Simulation summary

YBi(PO4)2 [#119], vacant O site, 8i, frac. coords. 0.32 0 0.1, growth conditions minimizing the defect's E_form by r2SCAN with HSE06 band edges (remark: further charges may be stable) => formation energy (E_F = E_g/2) 1.95 eV
cubic zinc(II) sulfide, substitutional P impurity at the S site, at the allowed chemical potentials that minimize its formation energy by r2SCAN with HSE06 band edges => formation energy (E_F = E_g/2) 0.64 eV
YAB (YAl3(BO3)4) [R32], Eu on Y's site, in the growth that favours it most by r2SCAN with HSE06 band edges => formation energy (E_F = E_g/2) -0.06 eV
MgZn2O3 [#44], vacant Zn site, at the allowed chemical potentials that minimize its formation energy by r2SCAN with HSE06 band edges => formation energy (E_F = E_g/2) 3.85 eV
Hg2ZnS3 [#36], native S interstitial, at the allowed chemical potentials that minimize its formation energy by r2SCAN with HSE06 band edges => formation energy (E_F = E_g/2) 1.44 eV
Ag2Cd3P10 [#160], H interstitial defect, at the allowed chemical potentials that minimize its formation energy by r2SCAN with HSE06 band edges => formation energy (E_F = E_g/2) 1.54 eV
Ba2InTaO6 [Fm-3m], In vacancy, in the growth that favours it most by r2SCAN with HSE06 band edges => formation energy (E_F = E_g/2) -0.60 eV
CaAlSiO4F [C2/c], Ca vacancy, in the growth that favours it most by r2SCAN with HSE06 band edges => formation energy (E_F = E_g/2) 0.30 eV
Ba2Mg3F10 [#12], vacant F site, 4i, frac. coords. 0.26 0 0.72, growth conditions minimizing the defect's E_form by r2SCAN with HSE06 band edges => formation energy (E_F = E_g/2) -1.44 eV
Bi2Te3 [C2/m], Sb on Te's site, site 4i at 0.43 0 0.14, in the growth that favours it most by r2SCAN+rVV10 with HSE06 band edges => formation energy (E_F = E_g/2) 0.71 eV
3R-molybdenum(IV) telluride, substitutional I impurity at the Te site, 3a site, fractional coordinates 0, 0, 0.42, growth limit where the defect forms most readily by r2SCAN+rVV10 with HSE06 band edges (remark: further charges may be stable) => formation energy (E_F = E_g/2) 1.54 eV
W2MoSe6 [#187], vacant Se site, 2h site at (1/3, 2/3, 0.41), under growth conditions most favorable to the defect by r2SCAN+rVV10 with HSE06 band edges (remark: further charges may be stable) => formation energy (E_F = E_g/2) 2.21 eV